First-principles data

Formula & Space group & Theory & MAE density [MJ/m³] & Magnetic anisotropy ΔE [meV per magnetic atom] \\
\hline
FrVI3 & P63/mmc & r2SCAN + spin-orbit coupling & -0.21 & -0.26 \\